First-principles data

monoclinic gallium oxide, point defect Bi$_\text{Ga}$, global-minimum configuration found for each charge state
functional: HSE06
remark: not checked against measurements
transition level ε(0/+) measured from the VBM: 2.08 eV
pressure dependence of the (+1/0) level above E$_{V}$, d(E$_{T}$ − E$_{V}$)/dP: 21 meV/GPa
rate of change with pressure of E$_{C}$ − E$_{T}$ for the (+1/0) level: 25 meV/GPa

HZO in Pc, point defect Co$_\text{Hf}$, spin state with total moment 4 μB for defect charge +1 and 5 μB for defect charge 0, metastable form of the defect at charge +1
functional: HSE06
remark: the same atoms are lower as another defect; may be a broken-symmetry spin state; the host itself traps this carrier about as well
transition level ε(0/+) measured from the VBM: 0.39 eV
transition level ε(0/+) measured down from the CBM: 5.22 eV